According to LAK on r²SCAN geometries, a Zn atom (bonded to 4 O; 3.10 Å from the defect) at an O vacancy holding one H (charge -1; as H on metal; the missing O was bonded to 3 In and 1 Zn; nearest metals In at 2.0 Å, Zn at 2.4 Å, In at 2.4 Å, In at 2.5 Å and Zn at 2.9 Å) in amorphous InGaZnO_x (In/Ga/Zn molar ratio 2/1/3) (remark: such values missed their lab check; a learned potential made the glass; metals trap two of the electrons, and in HSE06 such forms are almost never as stable as charge +1; includes a lasting rearrangement of the glass) has a ⁶⁷Zn quadrupolar coupling constant C_Q of 31.2 MHz.

At the LAK on r²SCAN geometries level, a Zn atom (bonded to 4 O; 3.76 Å from the defect) at an O vacancy (charge +2; the missing O was bonded to 1 Ga and 2 Zn; nearest metals Zn at 2.3 Å, Zn at 2.6 Å, Ga at 2.9 Å, Zn at 3.1 Å and Zn at 3.1 Å) in amorphous Ga-Zn oxide (Ga:Zn = 1:2) (remark: such values missed their lab check; a learned potential made the glass) shows a ⁶⁷Zn quadrupolar coupling constant C_Q of -24.0 MHz.

At the HSE06 on r²SCAN geometries level, a Zn atom (bonded to 4 O; 3.19 Å from the defect) at interstitial H (charge -1; as H on metal; nearest metals Zn at 1.6 Å, Zn at 1.6 Å, Zn at 2.8 Å, Zn at 2.9 Å and Zn at 3.2 Å) in amorphous gallium-zinc oxide (1:5 Ga:Zn) (remark: such values missed their lab check; a learned potential made the glass; usually not the lowest form at this charge; includes a lasting rearrangement of the glass) shows a ⁶⁷Zn quadrupolar coupling constant C_Q of -15.4 MHz.

At the r²SCAN level, a Zn atom (bonded to 4 O; to 5 O without the defect; 3.17 Å from the defect) at interstitial H (charge +1; as a hydroxyl; nearest metals Zn at 2.4 Å, Ga at 2.4 Å, Ga at 2.5 Å, Zn at 2.6 Å and Ga at 2.7 Å) in amorphous gallium-zinc oxide (2:1 Ga:Zn) (remark: such values missed their lab check; a learned potential made the glass) shows a ⁶⁷Zn quadrupolar coupling constant C_Q of 20.3 MHz and a ηQ of 0.66.

At the LAK on r²SCAN geometries level, a Zn atom (bonded to 4 O; 3.07 Å from the defect) at interstitial H (charge -1; as a hydroxyl; nearest metals Zn at 2.2 Å, In at 2.5 Å, Zn at 2.5 Å, Zn at 2.6 Å and Zn at 2.7 Å) in amorphous indium-zinc oxide (1:2 In:Zn) (remark: such values missed their lab check; a learned potential made the glass; it may ionize in a larger cell; metals trap two of the electrons, and in HSE06 such forms are almost never as stable as charge +1; includes a lasting rearrangement of the glass) shows a ⁶⁷Zn quadrupolar coupling constant C_Q of -16.3 MHz.

According to LAK on r²SCAN geometries, a Zn atom (bonded to 4 O; 3.55 Å from the defect) at an O vacancy (charge 0; the missing O was bonded to 1 In and 2 Zn; nearest metals In at 1.3 Å, Zn at 1.7 Å, Zn at 2.7 Å, Zn at 2.8 Å and Zn at 3.2 Å) in amorphous InGaZnO_x (In/Ga/Zn molar ratio 5/1/6) (remark: such values missed their lab check; a learned potential made the glass; includes a lasting rearrangement of the glass) has a ⁶⁷Zn quadrupolar coupling constant C_Q of 25.6 MHz.

According to LAK on r²SCAN geometries, a Zn atom (bonded to 4 O; 3.70 Å from the defect) at an O vacancy holding one H (charge -1; as H on metal; the missing O was bonded to 2 In and 1 Zn; nearest metals In at 1.8 Å, In at 1.9 Å, Zn at 2.2 Å, Ga at 3.3 Å and Zn at 3.5 Å) in amorphous InGaZnO4 cooled from the melt at 3 K/ps (remark: such values missed their lab check; a learned potential made the glass; it may ionize in a larger cell; metals trap two of the electrons, and in HSE06 such forms are almost never as stable as charge +1) has a ⁶⁷Zn quadrupolar coupling constant C_Q of -20.2 MHz.

At the r²SCAN level, a Zn atom (neighbours O at 1.91, 1.94 and 1.96 Å; H at 1.67 Å; nearest metal Zn at 2.76 Å; 1.67 Å from the defect) at interstitial H (charge -1; as H on metal; nearest metals Zn at 1.7 Å, Zn at 1.7 Å, Zn at 1.9 Å, Zn at 3.1 Å and Zn at 3.2 Å) in amorphous indium-zinc oxide (1:5 In:Zn) (remark: such values missed their lab check; a learned potential made the glass; usually not the lowest form at this charge; the sign means little, as η is near 1) shows a ⁶⁷Zn quadrupolar coupling constant C_Q of 12.4 MHz and a ηQ of 0.92.

At the LAK on r²SCAN geometries level, a Zn atom (bonded to 3 O; to 4 O without the defect; 2.29 Å from the defect) at an O vacancy holding one H (charge -1; as H on metal; the missing O was bonded to 2 In and 2 Zn; nearest metals Zn at 1.9 Å, In at 2.2 Å, In at 2.3 Å, Zn at 2.3 Å and Zn at 3.0 Å) in amorphous In-Ga-Zn oxide (In:Ga:Zn = 3:1:1) (remark: such values missed their lab check; a learned potential made the glass; it may ionize in a larger cell; metals trap two of the electrons, and in HSE06 such forms are almost never as stable as charge +1) shows a ⁶⁷Zn quadrupolar coupling constant C_Q of 45.6 MHz.

According to r²SCAN with semicore states, a Zn atom (bonded to 4 O at 1.92 to 2.10 Å) in amorphous In-Ga-Zn oxide (In:Ga:Zn = 2:1:1) (defect-free, quenched sample 8) (remark: such values missed their lab check; a learned potential made the glass) has a ⁶⁷Zn quadrupolar coupling constant C_Q of 27.5 MHz.

At the r²SCAN level, a Zn atom (bonded to 4 O; 3.08 Å from the defect) at an O vacancy with one H 4.0 Å away (charge +1; as H on metal; the missing O was bonded to 3 Ga; the metals nearest to the vacant site are Ga at 1.7 Å, Ga at 2.1 Å, Ga at 2.4 Å, Ga at 3.0 Å and Ga at 3.4 Å) in amorphous gallium-zinc oxide (5:1 Ga:Zn) (remark: such values missed their lab check; a learned potential made the glass; includes a lasting rearrangement of the glass) shows a ⁶⁷Zn quadrupolar coupling constant C_Q of -13.2 MHz and a ηQ of 0.67.

According to r²SCAN, a Zn atom (bonded to 4 O; 3.96 Å from the defect) at an O vacancy holding one H (charge +1; as H on metal; the missing O was bonded to 1 In and 2 Zn; nearest metals Zn at 1.8 Å, Zn at 1.9 Å, In at 2.4 Å, In at 3.4 Å and Zn at 3.5 Å) in amorphous indium-zinc oxide (1:1 In:Zn) (remark: such values missed their lab check; a learned potential made the glass) has a ⁶⁷Zn quadrupolar coupling constant C_Q of -24.7 MHz and a ηQ of 0.85.

At the HSE06 on r²SCAN geometries level, a Zn atom (bonded to 4 O; 3.49 Å from the defect) at an O vacancy with one H 4.2 Å away (charge -1; as H on metal; the missing O was bonded to 1 In and 3 Zn; the metals nearest to the vacant site are Ga at 1.5 Å, In at 1.8 Å, Zn at 2.5 Å, Zn at 2.6 Å and Zn at 3.3 Å) in amorphous InGaZnO_x (In/Ga/Zn molar ratio 1/1/4) (remark: such values missed their lab check; a learned potential made the glass; metals trap two of the electrons, and in HSE06 such forms are almost never as stable as charge +1) shows a ⁶⁷Zn quadrupolar coupling constant C_Q of 14.1 MHz.

At the HSE06 on r²SCAN geometries level, a Zn atom (bonded to 4 O; 3.41 Å from the defect) at an O vacancy with one H 2.4 Å away (charge -1; as H on metal; the missing O was bonded to 2 In, 1 Ga and 1 Zn; the metals nearest to the vacant site are In at 1.7 Å, Ga at 1.9 Å, Zn at 2.3 Å, In at 2.6 Å and Zn at 3.4 Å) in amorphous InGaZnO_x (In/Ga/Zn molar ratio 1/3/6) (remark: such values missed their lab check; a learned potential made the glass; it may ionize in a larger cell; metals trap two of the electrons, and in HSE06 such forms are almost never as stable as charge +1) shows a ⁶⁷Zn quadrupolar coupling constant C_Q of 11.9 MHz.

At the HSE06 on r²SCAN geometries level, a Zn atom (bonded to 4 O; 3.13 Å from the defect) at an O vacancy holding one H (charge +1; as H on metal; the missing O was bonded to 2 Ga and 1 Zn; nearest metals Ga at 1.6 Å, Ga at 2.0 Å, Zn at 2.5 Å, Zn at 3.1 Å and Zn at 3.3 Å) in amorphous gallium-zinc oxide (1:1 Ga:Zn) (remark: such values missed their lab check; a learned potential made the glass) shows a ⁶⁷Zn quadrupolar coupling constant C_Q of 23.8 MHz.

At the HSE06 on r²SCAN geometries level, a Zn atom (bonded to 4 O; 3.53 Å from the defect) at two interstitial H from a split H2 (charge 0; as one H on metal and a hydroxyl; the metals nearest to either H are Zn at 1.6 Å, Zn at 1.7 Å, Zn at 2.5 Å, Zn at 2.5 Å and In at 2.7 Å) in amorphous indium-zinc oxide (1:3 In:Zn) (remark: such values missed their lab check; a learned potential made the glass; includes a lasting rearrangement of the glass) shows a ⁶⁷Zn quadrupolar coupling constant C_Q of -19.8 MHz.